crystal	space group	functional	result
CoGe₂O₆Zn	P1̄, #2	r2SCAN+U	largest on-site spin moment (sphere-integrated) 2.62 Bohr magnetons
Cu4I2BrCl	I-42m	r2SCAN	ΔE(VB1–VB2) 0.00 eV
AuF₆Sn	P1̄, #2	r2SCAN+rVV10	convex hull distance ΔE_hull 29 meV/atom; cohesive energy per atom 3.61 eV atom⁻¹; ρ 6.25 g/cm^3; formation energy with SOC -2.030 eV atom⁻¹
AsOY₂	Pmmn, #59	r2SCAN	Vzz at the As nucleus 3.16 ×10²¹ V/m²; asymmetry parameter of the electric field gradient at As 0.69; abs(CQ) for As 23.7 MHz; highest NQR transition frequency for As 12.8 MHz; Vzz at the O nucleus 0.91 ×10²¹ V/m²; asymmetry parameter of the electric field gradient at O 0.12